Simulation summary

When Sn2CGe (R3m) (biaxially strained by -1.5% in the (10-10) plane, cell otherwise fixed) is calculated with GGA-PBE, the density of states within about 0.2 eV of the Fermi energy is 0.182 states/eV per atom, the average electron speed at the Fermi level is 4.303 10⁵ m/s, the ΔE vs. the undeformed cell is 5.359 meV per atom and the half-trace of the in-plane stress tensor (compression negative) is -2.544 GPa.

When MoTi3Nb2N6 (P4/mmm) is calculated with TPSS, the density of states within about 0.4 eV of the Fermi energy is 0.510 states/eV per atom.